Calculated properties

crystal  functional  d(C_ads–Ni_surf), shortest [Å]  d(O_ads–Ni_surf), shortest [Å]  longest C-C bond length in the adsorbate [Å]  longest C-O bond length in the adsorbate [Å]
CH$_2$C(O)CHC(CH$_2$)O* on Ni(111)  rev-vdW-DF2  2.01  1.94  1.47  1.36